DFT results

Compound; Case; Theory; Remark; Quadrupole coupling C_Q of ¹⁷O [MHz]; Field-gradient asymmetry η
amorphous InGaZnO4 (a-InGaZnO4); "O atom (bonded to 1 Ga and 2 Zn; 3.64 Å from the defect) at interstitial H (charge +1; as a hydroxyl; nearest metals In at 2.5 Å, Ga at 2.5 Å, Zn at 2.5 Å, In at 2.5 Å and In at 3.0 Å)"; DFT-r2SCAN; "such values missed their lab check; a learned potential made the glass; the sign means little, as η is near 1"; 2.90; 0.99